Simulation summary

According to HSE06 (relaxed in HSE06) + transition-state theory with r2SCAN prefactors, interstitial H in non-crystalline Ga-Zn oxide of metal ratio Ga:Zn = 1:1 (average over sites) (remark: a learned potential made the glass; not checked against measurements; in r2SCAN it would probably ionise first at some sites; a larger cell would probably lower r2SCAN's barrier at some sites) has an order of magnitude (log10) of the per-second rate of the lowest-barrier hop from H on metal to hydroxyl at 250 °C, charge -1 of 0.8.